Computed values

Calculations on MnPdPtO<sub>6</sub> (manganese palladium platinum oxide) (space group #162) with MACE-MPA-0 (machine-learned potential) (remark: not the ground state; doubtful: it includes the strain energy of another functional's geometry) yield an energy per atom referenced to the P312 atomic arrangement of 12.93 meV/atom.